PET-MAD gives the (110) surface of Gd2RuPd in Fm-3m a MLIP transition-state energy for N2 dissociation on MLIP-relaxed structures of 0.22 eV, a non-dissociative N2 adsorption energy for structures optimised and evaluated with a machine-learning interatomic potential of -1.29 eV and a N2 dissociation final-state energy E_FS (adjacent fragments, ML potential energies and geometries) of -0.17 eV.